Computed values

We ran r2SCAN on In₃Se₂S₂ [No. 2] and found that its atomic volume is 24.0 Å³/atom. When BeZnTe₂ [No. 33] is calculated with r2SCAN, the atomic volume is 25.4 Å³/atom. We ran PET-MAD-S 1.6 (machine-learned potential) on YInV₂O₈ [No. 119] and found that its atomic volume is 12.8 Å³/atom. When Sn2SSe [Pmc21] is calculated with r²SCAN+rVV10, the atomic volume is 26.1 Å³/atom. We ran r2SCAN on Hf₆GaSb₂ [No. 189] and found that its atomic volume is 21.1 Å³/atom. When HfTiMoC₂N [No. 44] is calculated with HSE06, the atomic volume is 10.7 Å³/atom. We ran PET-OMat-S (machine-learned potential) on NbV₃Au₂ [No. 38] and found that its atomic volume is 15.7 Å³/atom. We ran r2SCAN on Sr₄RhPt [No. 15] and found that its atomic volume is 32.5 Å³/atom.